Formula, Space group, Theory, Result
SiP2, No. 113, time-dependent LDA, main peak of electron energy loss by TDDFT 17.9 eV
CaNbO2N, No. 9, r²SCAN, net magnetic moment 0.0 μB/atom